Within r²SCAN, EuFe4P12 (space group Im-3) is found to have a reflectivity at 450 nm of 47 %, a reflectivity at 550 nm of 44 %, a reflectivity at 633 nm of 42 % and a reflectivity at 650 nm of 42 %.